First-principles data

At the DFT-HSE06 level, Na3In3Se4S2 [C2/m] (remark: doubtful: it includes the strain energy of another functional's geometry) shows an energy of mixing from NaInSe2 and NaInS2 in the P-3m1 structure of 5.804 meV/atom.

At the DFT-HSE06 level, Na3In3Se2S4 [No. 12] (remark: doubtful: it includes the strain energy of another functional's geometry) shows an energy of mixing from NaInSe2 and NaInS2 in the P-3m1 structure of 6.117 meV/atom.